Computed values

compound; case; theory; result
clean Cu(100) + 7.9 Cl/nm²; recoil ejection of Cu from the surface, kick along the outward normal to the Cu atom, which has 8 Cu-Cu and 2 Cu-Cl bonds to the surface and lies 1.66 Å below the highest atom, 1.01 nm² cell at 0 K, one trajectory after a recoil of 6.237 eV, the departing fragment being the kicked atoms with any ligands that hung on them, less any that have broken away; r²SCAN molecular dynamics; "perpendicular kinetic energy of the ejecting fragment, t = 13.53 fs 5.57 eV; perpendicular kinetic energy of the ejecting fragment, t = 24.96 fs 4.46 eV; perpendicular kinetic energy of the ejecting fragment, t = 40.33 fs 3.72 eV; perpendicular kinetic energy of the ejecting fragment, t = 53.88 fs 3.47 eV; perpendicular kinetic energy of the ejecting fragment, t = 70.95 fs 3.02 eV; perpendicular kinetic energy of the ejecting fragment, t = 89.69 fs 2.34 eV"
initially bare Al(110), then modified (added Br: 2.2 per nm²); recoil ejection of Br from the surface, kick along the outward normal to the Br atom, which has 1 Br-Al bond to the surface and is outermost, 0.90 nm² cell at 0 K, one trajectory after a recoil of 3.346 eV, the departing fragment being the kicked atoms with any ligands that hung on them, less any that have broken away; r²SCAN molecular dynamics; perpendicular kinetic energy of the ejecting fragment, t = 290.59 fs 0.09 eV
monoclinic HfO2(-111):S (6.9 S per nm² in place of O, initially bare); recoil ejection of Hf from the surface, kick along the outward normal to the Hf atom, which has 5 Hf-S bonds to the surface and lies 1.21 Å below the highest atom, 1.31 nm² cell at 0 K, one trajectory after a recoil of 16.09 eV, the departing fragment being the kicked atoms with any ligands that hung on them, less any that have broken away; r²SCAN molecular dynamics; "perpendicular kinetic energy of the ejecting fragment, t = 109.37 fs 4.65 eV; perpendicular kinetic energy of the ejecting fragment, t = 133.37 fs 2.13 eV; perpendicular kinetic energy of the ejecting fragment, t = 232.68 fs 0.19 eV"
TiN(100), N→O substituted (8.4 nm⁻²), from the bare surface; recoil ejection of TiO3 from the surface, one trajectory at a recoil energy of 23.21 eV, collective outward-normal kick to TiO3 including bridging ligands, 2 Ti-N and 12 O-Ti surface bonds, Ti 0.36 Å below the highest atom, 0.71 nm² cell, 0 K, departing species defined as the kicked atoms and any ligands hanging on them, excluding any that split off; r²SCAN molecular dynamics; "perpendicular kinetic energy of the ejecting fragment, t = 80.59 fs 2.75 eV; perpendicular kinetic energy of the ejecting fragment, t = 104.56 fs 1.18 eV; perpendicular kinetic energy of the ejecting fragment, t = 167.63 fs 0.49 eV; perpendicular kinetic energy of the ejecting fragment, t = 170.15 fs 0.48 eV; perpendicular kinetic energy of the ejecting fragment, t = 199.08 fs 0.40 eV"
Si0.5Ge0.5(100)-(2×1), with one H on each dimer atom, then modified (added O: 6.5 per nm²); recoil ejection of SiH from the surface, kick along the outward normal to the group SiH as a whole, which has 3 Si-O bonds to the surface and whose Si lies 1.21 Å below the highest atom, 1.22 nm² cell at 0 K, one trajectory after a recoil of 19.42 eV, the departing fragment being the kicked atoms with any ligands that hung on them, less any that have broken away; r²SCAN molecular dynamics; "perpendicular kinetic energy of the ejecting fragment, t = 4.81 fs 16.83 eV; perpendicular kinetic energy of the ejecting fragment, t = 9.77 fs 12.07 eV; perpendicular kinetic energy of the ejecting fragment, t = 16.8 fs 6.50 eV; perpendicular kinetic energy of the ejecting fragment, t = 25.07 fs 2.72 eV; perpendicular kinetic energy of the ejecting fragment, t = 47.26 fs 0.74 eV"
β-Si3N4(0001) with 6.0 NH2 and 6.0 NH per nm², then modified (NH2 replaced by Cl: 0.7 per nm²); recoil ejection of SiCl from the surface, outward normal recoil of the entire SiCl group, E = 37.37 eV (3 Si-N bonds to the substrate, Si depth 2.30 Å from the topmost atom), 1.50 nm² lateral cell, 0 K, 1 trajectory, ejected fragment = kicked atoms + ligands carried along − any that split off; r²SCAN molecular dynamics; "perpendicular kinetic energy of the ejecting fragment, t = 39.71 fs 18.74 eV; perpendicular kinetic energy of the ejecting fragment, t = 46.35 fs 17.13 eV; perpendicular kinetic energy of the ejecting fragment, t = 54.13 fs 15.80 eV; perpendicular kinetic energy of the ejecting fragment, t = 96.87 fs 1.54 eV"